Computed values

PBE0-D3(BJ)//ωB97X-D3(BJ) predicts that the gas-phase formation of W(SiCl$_{3}$)F$_{5}$ and HF from WF$_{6}$ and SiHCl$_{3}$ by silylation (remark: not checked against measurements) has an activation enthalpy at 298 K relative to the separated reactants on the singlet surface of 216.6 kJ/mol.
ωB97M-V//PBE0-D3(BJ) gives the gas-phase reaction GeBr4 + NH3 → GeBr3(NH2) + HBr (remark: not checked against measurements; the barrier from the reactants' complex may be much higher) an enthalpy of activation at 298 K (one step, relative to separated reactants) of 65.8 kJ/mol, a Gibbs free energy of activation at 298 K and 1 bar (one step, relative to separated reactants) of 108 kJ/mol, a Gibbs free energy of activation at 500 K and 1 bar (one step, relative to separated reactants) of 138 kJ/mol and a Gibbs free energy of activation at 700 K and 1 bar (one step, relative to separated reactants) of 168 kJ/mol.
r2SCAN-D4//ωB97X-D3(BJ) predicts that the gas-phase reaction MoO2Cl2 + C6H5OH → MoO(OC6H5)(OH)Cl2 (second reactant: a molecular model of a phenolic hydroxyl; surface modeled: an oxidised carbon mask, or a resist) (remark: not checked against measurements) has an activation enthalpy at 298 K relative to the separated reactants on the singlet surface of 51.4 kJ/mol.
ωB97M-V//ωB97X-D3(BJ) gives the gas-phase reaction Mo(MeCp)(CO)2(NO) + Si(OH)(NH2)3 → Mo(OSi(NH2)3)(CO)2(NO) + MeCpH (second reactant: a molecular model of a silanol on nitride; surface modeled: silicon nitride; MeCpH: 1-methylcyclopentadiene) (remark: not checked against measurements; the saddle lies below the separated products; another of the model's groups binds in the highest saddle, which may lie too low; part of the path wasn't followed, so the barrier may be higher) an activation enthalpy at 298 K relative to the separated reactants on the singlet surface of 67.2 kJ/mol.
r2SCAN-D4//ωB97X-D3(BJ) predicts that the protonolysis reaction GaF$_{3}$(g) + HCOOH(g) → Ga(HCOO)F$_{2}$(g) + HF(g) (remark: the same calculation in ωB97M-V missed its lab check on activation energies; the saddle lies below the separated products) has an activation enthalpy at 298 K relative to the separated reactants on the singlet surface of -70.5 kJ/mol.
ωB97M-V//ωB97X-D3(BJ) gives the abstraction reaction SiH$_{2}$(CH$_{3}$)$_{2}$ + OH → SiH(CH$_{3}$)$_{2}$ + H$_{2}$O in the gas phase (remark: this method missed its lab check on activation energies) an enthalpy of activation at 298 K (doublet pathway, from separated reactants) of -8.4 kJ/mol.
PBE0-D3(BJ)//ωB97X-D3(BJ) gives the gas-phase reaction Hf(MeCp)2(CH3)2 + Si(OH)(NH2)3 → Hf(OSi(NH2)3)(MeCp)(CH3)2 + MeCpH (second reactant: a molecular model of a silanol on nitride; surface modeled: silicon nitride; MeCpH: 1-methylcyclopentadiene) (remark: not checked against measurements; part of the path wasn't followed, so the barrier may be higher) an activation enthalpy at 298 K relative to the separated reactants on the singlet surface of 50.1 kJ/mol.
r2SCAN-D4//PBE0-D3(BJ) gives the gas-phase reaction InCl2(NHiPr) → InHCl2 + HN=CMe2 (remark: not checked against measurements) a one-step activation enthalpy at 298 K of 119.6 kJ/mol.
PBE0-D3(BJ) gives the gas-phase reaction Mo(OMe)5 → MoH(OMe)4 + HCHO (remark: not checked against measurements; the saddle lies below the separated products) a one-step activation enthalpy at 298 K of 193.7 kJ/mol and a one-step entropy change on activation at 298 K and 1 bar of -6 J/(mol K).
ωB97M-V//PBE0-D3(BJ) gives the gas-phase reaction Sn(OtBu)2 → Sn(OH)(OtBu) + Me2C=CH2 (remark: not checked against measurements) a one-step activation enthalpy at 298 K of 241.9 kJ/mol, a ΔG‡ (298 K, 1 bar), one step of 240 kJ/mol, a ΔG‡ (500 K, 1 bar), one step of 239 kJ/mol and a ΔG‡ (700 K, 1 bar), one step of 238 kJ/mol.
r2SCAN-D4//PBE0-D3(BJ) predicts that the gas-phase reaction Ta(OtBu)5 + H2O → Ta(OH)(OtBu)4 + tBuOH (remark: not checked against measurements; the saddle lies below the separated products; the reactants first form a complex; the barrier from the reactants' complex may be much higher) has an enthalpy of activation at 298 K (one step, relative to separated reactants) of -30.8 kJ/mol.
PBE0-D3(BJ) predicts that the gas-phase reaction Zn(vinyl)2 → ZnH(vinyl) + C2H2 (remark: not checked against measurements) has a one-step activation enthalpy at 298 K of 235.4 kJ/mol and a one-step entropy change on activation at 298 K and 1 bar of -7 J/(mol K).